Calculated properties

When undoped Al2SiO5 (kyanite, P-1) is measured, the band gap is 9.4 eV (300 K, normal-incidence specular reflectance). HSE06@PBE gives a neutral O vacancy defect (VO) (site 9 of 10) in kyanite (Al2SiO5) (32-atom supercell) a computed width of the largest electronic gap close to E_F of 5.446 eV and a computed E_gap (HOMO-LUMO) of 5.446 eV.
In the lab, Ta2O5 (phase not stated) shows a band gap of 3.9 eV. HSE06@PBE gives B-tantala a computed width of the largest electronic gap close to E_F of 5.009 eV and a computed E_gap (HOMO-LUMO) of 5.009 eV.